At the DFT (r2SCAN) level, hexagonal ZnLiGe (P-6m2) shows a resistivity times mean free path along worst axis of 57.5 ×10⁻¹⁶ Ω m². At the DFT (r2SCAN) level, hexagonal ZnAgSr (P-6m2) shows a resistivity times mean free path along worst axis of 17.3 ×10⁻¹⁶ Ω m². According to DFT (r2SCAN), HfTiCuAu (P4mm) has a resistivity times mean free path along worst axis of 19.7 ×10⁻¹⁶ Ω m². At the DFT (r2SCAN) level, orthorhombic AuZr2C (Cmcm) shows a resistivity times mean free path along worst axis of 23.9 ×10⁻¹⁶ Ω m².